Simulation summary

We ran r2SCAN on HSE06 geometries on Cr in an interstitial position in diamond cubic silicon (charge +1, spin 5/2, about Td symmetry, nucleus: Si with 4 Si at 2.33 to 2.42 Å and 1 Cr at 2.47 Å, 2.47 Å from the atom with the most spin, mean of 4 alike) and found that its integrated spin magnetization in the atom's Voronoi volume is 0.108 electrons.

When a vacancy–C defect pair (V(Si)–C(Si)) in beta-silicon nitride (charge 0, spin 1, about C1 symmetry, nucleus: Si with 4 N at 1.72 to 1.74 Å, 1.72 Å from the atom with the most spin) is calculated with DD-PBE0 on HSE06 geometries (remark: the ground state is unsure), the integrated spin magnetization in the atom's Voronoi volume is 0.003 electrons.